First-principles data

Compound & Symmetry & Case & Functional & Remark & Result \\
\hline
Zn$_2$Al & No. 12 & constrained to the Au$_2$Al lattice & PET-OMAD-S (machine-learned potential) & without LO-TO splitting & ω$_{max}$(Γ) 238 cm-1 \\
TaRu2Cu & Fm-3m & - & DFT-PBEsol & - & Debye temperature from elastic constants 342.2 K \\
Sr$_2$ZnSe$_2$F$_2$ & No. 115 & - & SevenNet-l3i5 (machine-learned potential) & - & lowest optical phonon frequency at Γ (imaginary shown as negative) 64.24 cm-1 \\
chalcopyrite CuBSe$_2$ & - & - & PET-OMAD-S (machine-learned potential) & - & average volume per atom 16.5 Å³/atom \\
Ge$_2$NiCl$_6$ & No. 147 & - & r2SCAN+rVV10 & without LO-TO splitting & ω$_{max}$(Γ) 311 cm-1 \\
SrMg$_2$Zn$_2$ & No. 139 & - & DFT-HSE06 & doubtful: it includes the strain energy of another functional's geometry & E$_f$ -0.15 eV per atom \\
Sc$_3$AlN & No. 221 & - & PET-OMat-S (machine-learned potential) & - & highest zone-center phonon frequency of the computed cell 496.2 cm-1 \\
CaY$_2$Au$_3$ & No. 123 & - & MS-B86bl & - & density of states within about 0.4 eV of the Fermi energy 0.587 states/eV per atom \\